Simulation summary

Q: What does Stillinger-Weber (force field) give for ordered ZnSe0.5Te0.5 (space group P3m1, no. 156) (+1% strain applied along the [0001] axis) (remark: without LO-TO splitting)?
A: The ω_max(Γ) is 313 1/cm.